DFT results

compound & symmetry & case & method & result \\
\hline
Si$_{3}$CO$_{4}$ & Cmcm, orthorhombic & - & DD-RSH-CAM & calculated excess of the least direct gap over the band gap by DD-RSH-CAM 0.02 eV \\
SmLaO$_{2}$I$_{2}$ & Pmma, orthorhombic & - & DFT-r2SCAN & electronic permittivity by r2SCAN 4.29 \\
Sn$_{5}$In$_{6}$Ni$_{6}$Co$_{3}$Rb$_{2}$ & R3m, rhombohedral & - & r²SCAN+rVV10 & elongation of the equilibrium shape 1; flatness of the equilibrium shape 2.17; share of the equilibrium shape on its main form of face 45 %; mean surface energy of the equilibrium shape 0.64 J/m²; formation energy of a 5 nm particle 0.010 eV per atom; sphericity of the equilibrium shape 0.83 \\
OsAl2 & I4/mmm & (110) surface & r²SCAN+rVV10 & surface energy 2.43 J/m² \\